compound; symmetry; theory; remark; result
TmOBr; P4/mmm, No. 123; HSE06; 4f levels left out; computed band-gap energy 1.9 eV
KMnHO; Cc; a study of an altermagnet's splitting in HSE06 (with r2SCAN+rVV10's k-mesh correction); -; mean AM spin splitting at the HSE06 level 0.095 eV